{"compound": "orthorhombic Ta2O5 (ditantalum pentoxide)", "space_group": "Cmmm, No. 65", "system": "at a pressure of 7.5 GPa", "method": "PET-MAD-S 1.6 (machine-learned potential)", "remark": "without LO-TO splitting", "highest-frequency Γ mode without LO–TO splitting [1/cm]": 878}
{"compound": "GaS4SbSn", "system": "2D form", "method": "r²SCAN", "hole eff. mass (directional harmonic avg.) [m_e]": 0.375}
{"compound": "CuAu-ordered AlAs2In", "system": "under uniaxial strain of +0.8% in the [110] direction", "method": "GGA-PBEsol", "lattice parameter along the a axis [Å]": 4.169, "unit-cell parameter c [Å]": 5.857, "volumetric mass density [g/cc]": 4.757, "average distance from each atom to its closest neighbor [Å]": 2.514, "shortest bond length from In to its first coordination sphere [Å]": 2.619, "distance from indium to the furthest atom in its first coordination sphere [Å]": 2.619}
{"compound": "monoclinic AlB2N3", "space_group": "C2/m, No. 12", "method": "LDA", "calculated E_g (direct) [eV]": 2.912}
{"compound": "cubic Sb7V3", "space_group": "Im-3m, No. 229", "method": "SevenNet-0 (machine-learned potential)", "ΔH_f [eV per atom]": -0.06}
{"compound": "orthorhombic HfO8Ti2W", "space_group": "Cmm2, No. 35", "method": "GGA-PBEsol", "net magnetic moment μ [Bohr magnetons per atom]": 0.13}
{"compound": "rhombohedral Cu7Mo3Ti3", "space_group": "R3m, No. 160", "method": "EAM (force field)", "remark": "without LO-TO splitting", "highest-frequency Γ mode without LO–TO splitting [1/cm]": 355}
{"compound": "orthorhombic GeO8Si3", "space_group": "Immm, No. 71", "method": "LDA", "remark": "doubtful: it includes the strain energy of another functional's geometry", "ΔH_f [eV per atom]": -2.86}
{"compound": "rhombohedral C8Ta4W3Zr", "space_group": "R3m, No. 160", "system": "-2.4% isotropic strain within the (0001) plane", "method": "GGA-PBEsol", "density of states within about 0.4 eV of the Fermi energy [states/eV per atom]": 0.359, "average in-plane stress (tensile positive) [GPa]": -14.93}
{"compound": "tetragonal BaCaO6Ti2", "space_group": "P4/mmm, No. 123", "system": "under uniaxial strain of +1% in the [110] direction", "method": "GW (G0W0@PBE)", "calculated E_g (direct) [eV]": 3.439}
{"compound": "tetragonal Al2O6SrTi", "space_group": "I-42m, No. 121", "method": "SevenNet-0 (machine-learned potential)", "lowest Γ-point phonon frequency excluding acoustic modes (imaginary reported as negative) [1/cm]": -252.1}
{"compound": "tetragonal RhY2Zn", "space_group": "P4/mmm, No. 123", "system": "-3% isotropic strain within the (001) plane", "method": "GGA-PBE", "cell volume per atom [Å³/atom]": 21.0}